According to r²SCAN+rVV10, hexagonal NiO3Sr has a crystal density of 5.52 g cm⁻³, a decomposition energy (negative if stable) of 15 meV atom⁻¹ and an energy of cohesion of 5.05 eV/atom.

At the r2SCAN level, orthorhombic Al3Ra (Cmcm) (nonmagnetic calculation) shows a crystal density of 4.59 g cm⁻³, an energy of cohesion of 3.21 eV/atom and a DOS at the Fermi level of 0.373 per eV per atom.